Calculated properties

Within PBEsol, GaSiO3 [P-31m, #162] is found to have a static εr of 8.1.
Within r2SCAN, P on the S site (site 3 of 3) in a sheet of Pt2S3Se (1 in 18) (remark: doubtful) is found to have a WF of 5.98 eV.
the (010) Cs2Cd2SnTe4 surface [C2/m, #12] (9.3 Å film) was studied in r2SCAN, where its CBM depth below vacuum equals 2.60 eV.
AlNb2W5 [Pm, #6] was studied in PBEsol, where its K0 equals 253 GPa.